barium tin sulfide (BaSnS₃) [Pnma], (010) surface plane, film thickness 7.9 Å; HSE; surface formation energy: 0.33 J/m2
calcium copper antimonide (CaCuSb) [P6₃/mmc], (112̄0) surface plane, film thickness 6.6 Å; GGA-PBEsol; calculated E_gap: 0.36 eV